First-principles data

* TaFeTe2 (P3m1), ultrathin sheet, 3-layer-thick film: HSE06+D3(BJ) (remark: doubtful: the cells may be in different spin or electronic states, so their differences needn't come from the stated change) net magnetization 0.26 μB per atom
* HfVS2Se2 (Cm), ultrathin sheet, number of layers: 1: rVV10 net magnetization 0.18 μB per atom